Computed values

* titanium-doped tetragonal-phase Hf₀.₅Zr₀.₅O₂ (P42/nmc), doping level 18.8% of cation sites, fully relaxed, single Hf₁₃Zr₁₃Ti₆O₆₄ SQS: DFT-PBEsol (remark: the same calculation in r2SCAN+rVV10 missed its lab check; the tetragonal cell is distorted, and is tetragonal only on average) energy relative to the polar Pca21 phase 12.2 meV per formula unit
* the gas-phase dissociative electron attachment e⁻ + MgI(NH2) → MgI + NH2⁻: ωB97M-V//ωB97X-D3(BJ) (remark: not checked against measurements) thermochemical threshold energy at 0 K 2.91 eV
* ZnGaInO₄ (P2/m, no. 10), complex formed by a Zn-on-Ga antisite defect and Mg on the Zn site, Ga and Zn ordered in rows, charge 0, spin 1/2, about C1 symmetry, nucleus: O with 1 Mg at 2.00 Å and 3 In at 2.17 to 2.18 Å, 2.85 Å from the atom with the most spin: hybrid DFT (HSE06) net p spin on the atom (in its PAW sphere) 0.025 electrons
* t-KNbO₃(001) (space group P4mm) between VN(001) electrodes in short circuit, 17 cation planes thick, ending in NbO2, rock-salt VN strained to fit the film, abrupt single-domain model: r2SCAN+rVV10 (remark: not checked against measurements; carriers spilled into the film in r2SCAN+rVV10, so barriers and fields reflect a pinned band edge, not the interface) out-of-plane zero-field polarization of the structure in the film's middle 35.3 μC/cm²
* Si, Te–vacancy pair, net spin moment: 2 μB for charge 0, 1 μB for charge -1: hybrid DFT (HSE06) (remark: the spin is unsure) mass-weighted displacement ΔQ between the charge states (0/-1) 2.40 amu^½ Å, largest displacement of an atom between the charge states (0/-1) 0.15 Å
* Si₂H₆* → SiH₃SiH₂* + H* on Mo(110) precovered with 2.9 (CH₃)₃CN/nm², lateral cell area: 1.75 nm²: rev-vdW-DF2 (remark: this method missed its lab check on clean surfaces' barriers; it may split as it lands; the saddle is mainly another motion than the bond's breaking) activation barrier from the adsorbed reactant 0.27 eV
* In-Ga-Zn oxide (amorphous, 1:4:1 metal atomic ratio), Ga atom (neighbours O at 1.87, 1.94, 1.94, 1.97, 2.14 and 2.32 Å; nearest metal Ga at 2.90 Å; 4.03 Å from the defect) at interstitial H (charge 0; as a hydroxyl; nearest metals Ga at 2.1 Å, Ga at 2.4 Å, Zn at 2.4 Å, Ga at 2.6 Å and Ga at 3.3 Å): LAK on r2SCAN geometries (remark: a learned potential made the glass; it may ionize in a larger cell; this form is never the stable one in HSE06) net s spin on the atom (in its PAW sphere) 0.003 electrons, net p spin on the atom (in its PAW sphere) 0.002 electrons, net d spin on the atom (in its PAW sphere) 0.000 electrons
* [Pt(H₂O)₄]²⁺ + CH₂N₅⁻ = [Pt(CH₃N₅)(OH)(H₂O)₂]⁺ + H₂O (aqueous), ligand, in any protonation state: 5-aminotetrazolate: r2SCAN-D4/SMD//B3LYP-D4 with 12 explicit outer waters (remark: the same calculation in ωB97M-V/SMD missed its lab check; the method's mean absolute error on like measurements is 1.9 log units) log10 of the binding constant at 25 °C 13.7